Calculated properties

compound & space group & system & functional & remark & result \\
\hline
gallium phosphide (GaP) & No. 216 & recoiling Ga atom, bonded to 4 P, 144-atom cell at 0 K, kicked about 3° off [110], 38° from pointing at a bonded neighbour, on a line that passes 0.2 Å from the Ga atom 3.9 Å ahead, one trajectory after a recoil of 14.3 eV & r²SCAN molecular dynamics & - & PKA kinetic energy at t = 6.61 fs 13.37 eV; PKA kinetic energy at t = 8.46 fs 12.78 eV; PKA kinetic energy at t = 12.3 fs 11.26 eV; PKA kinetic energy at t = 18.58 fs 9.01 eV; PKA kinetic energy at t = 25.54 fs 7.63 eV; PKA kinetic energy at t = 38.59 fs 5.27 eV \\
antimony telluride (Sb$_2$Te$_3$) & - & recoiling Te atom, tetradymite structure, bonded to 3 Sb, 140-atom cell at 0 K, at r2SCAN+rVV10's lattice, kicked along [-0.48 1 -0.52 -0.01], 46° from pointing at a bonded neighbour, on a line that passes 0.2 Å from the Te atom 4.3 Å ahead, one trajectory after a recoil of 14.3 eV & r²SCAN molecular dynamics & - & PKA kinetic energy at t = 7.62 fs 14.06 eV; PKA kinetic energy at t = 12.51 fs 13.65 eV; PKA kinetic energy at t = 17.49 fs 13.02 eV; PKA kinetic energy at t = 25.22 fs 11.73 eV; PKA kinetic energy at t = 36.23 fs 10.07 eV; PKA kinetic energy at t = 54.71 fs 6.22 eV \\
aluminum nitride (AlN) & No. 186 & recoiling Al atom, wurtzite structure, bonded to 4 N, 192-atom cell at 0 K, kicked along [-0.73 1 -0.27 -0.28], 43° from pointing at a bonded neighbour, on a line that passes 1.0 Å from the N atom 3.5 Å ahead, one trajectory after a recoil of 88.7 eV & r²SCAN molecular dynamics & - & PKA kinetic energy at t = 36.65 fs 1.53 eV; PKA kinetic energy at t = 54.96 fs 0.44 eV; PKA kinetic energy at t = 80.21 fs 0.18 eV; PKA kinetic energy at t = 120.4 fs 0.35 eV; PKA kinetic energy at t = 181.3 fs 0.47 eV; PKA kinetic energy at t = 270.39 fs 0.10 eV \\
SiO2 & - & recoiling Si atom, α-quartz structure, bonded to 4 O, 180-atom cell at 0 K, kicked along [-0.41 0.18 0.24 -1], 51° from pointing at a bonded neighbour, on a line that passes 1.2 Å from the O atom 1.1 Å ahead, one trajectory after a recoil of 32.6 eV & r²SCAN molecular dynamics & - & PKA kinetic energy at t = 413.59 fs 0.00 eV \\
IGZO (InGaZnO$_4$) & - & recoiling O atom, layered, Ga/Zn-ordered structure, axes b < a < c, bonded to 2 Ga and 2 Zn, 182-atom cell at 0 K, kicked along [-0.03 -1 -0.16], 44° from pointing at a bonded neighbour, on a line that passes 0.7 Å from the Ga atom 3.9 Å ahead, one trajectory after a recoil of 17.2 eV & r²SCAN molecular dynamics & may be off, as a trajectory didn't conserve energy well & PKA kinetic energy at t = 313.71 fs 0.02 eV; PKA kinetic energy at t = 467.46 fs 0.06 eV \\
gallium antimonide (GaSb) & No. 216 & recoiling Sb atom, bonded to 4 Ga, 144-atom cell at 0 K, kicked about 3° off [100], 52° from pointing at a bonded neighbour, on a line that passes 2.0 Å from the Ga atom 4.7 Å ahead, one trajectory after a recoil of 13.1 eV & r²SCAN molecular dynamics & - & PKA kinetic energy at t = 7.68 fs 12.54 eV; PKA kinetic energy at t = 10.2 fs 12.14 eV; PKA kinetic energy at t = 15.39 fs 11.12 eV; PKA kinetic energy at t = 23.66 fs 9.32 eV; PKA kinetic energy at t = 35.94 fs 7.30 eV; PKA kinetic energy at t = 53.35 fs 5.75 eV \\
silicon carbide (SiC) & No. 216 & recoiling C atom, bonded to 4 Si, 184-atom cell at 0 K, kicked along [-0.2 -1 -0.57], 29° from pointing at a bonded neighbour, on a line that passes 0.9 Å from the Si atom 1.6 Å ahead, one trajectory after a recoil of 35.7 eV & r²SCAN molecular dynamics & - & PKA kinetic energy at t = 2.35 fs 30.53 eV; PKA kinetic energy at t = 3.31 fs 25.04 eV; PKA kinetic energy at t = 4.84 fs 17.34 eV; PKA kinetic energy at t = 7.31 fs 18.08 eV; PKA kinetic energy at t = 10.6 fs 16.08 eV; PKA kinetic energy at t = 16.37 fs 3.19 eV \\
molybdenum disulfide (MoS$_2$) & - & recoiling Mo atom, 2H polytype, bonded to 6 S, 150-atom cell at 0 K, at r2SCAN+rVV10's lattice, kicked about 3° off [0001], 48° from pointing at a bonded neighbour, on a line that passes 0.2 Å from the S atom 4.7 Å ahead, one trajectory after a recoil of 15.7 eV & r²SCAN molecular dynamics & - & PKA kinetic energy at t = 7.09 fs 13.67 eV; PKA kinetic energy at t = 9.24 fs 12.45 eV; PKA kinetic energy at t = 13.87 fs 9.52 eV; PKA kinetic energy at t = 22.34 fs 5.31 eV; PKA kinetic energy at t = 32.88 fs 3.03 eV; PKA kinetic energy at t = 44.96 fs 2.31 eV \\
Si2N2O & - & recoiling Si atom, sinoite structure, axes c < b < a, bonded to 3 N and 1 O, 200-atom cell at 0 K, kicked along [0.15 0.22 -1], 48° from pointing at a bonded neighbour, on a line that passes 0.8 Å from the N atom 3.1 Å ahead, one trajectory after a recoil of 61.6 eV & r²SCAN molecular dynamics & - & PKA kinetic energy at t = 413.06 fs 0.17 eV; PKA kinetic energy at t = 620.26 fs 0.18 eV \\